{"formula": "TaRuAu", "sg": "I4mm", "case": "(110) surface, 4.7 Å film", "xc": "HSE", "remark": "doubtful", "vacuum work function [eV]": 4.81}
{"formula": "Ca2PdZn3Al4", "sg": "P-4m2", "case": "Zn_Al[0] (site 3 of 3), supercell size: 30 atoms, reference: pure elements", "xc": "r²SCAN+SOC", "remark": "doubtful: it includes the strain energy of another functional's geometry", "formation enthalpy [eV]": 0.28}
{"formula": "double perovskite Ca2CoTeO6", "case": "(010) facet, 11.2 Å thick", "xc": "HSE", "calculated electronic band gap [eV]": 2.45}
{"formula": "VGa2O4", "sg": "Imma", "case": "Nb substituting for V, 1 in 4", "xc": "r²SCAN", "remark": "doubtful: the average over energy may be far from the value at the Fermi level itself, and can even change the other way", "electronic DOS in a window of about ±0.4 eV centered on the Fermi energy [states/eV per atom]": 0.144}